compound	case	functional	remark	Cl 2p3/2 core ionization energy (relative to the vacuum level of the surface with no adsorbate, calibrated using one experimental peak) [eV]
aminated monoclinic HfO2(001), with 3.8 bridging NH2 and 3.8 bridging OH per nm²	Cl atom (bonded to Mo, and to Hf of the surface; accepting an H bond from N) of intact adsorbed MoO2Cl2, coverage 0.95 per nm²	r²SCAN ΔSCF on r²SCAN+rVV10 geometries	its lab check passed, but had no case like this; the surface is metastable, as it has a lower form	202.79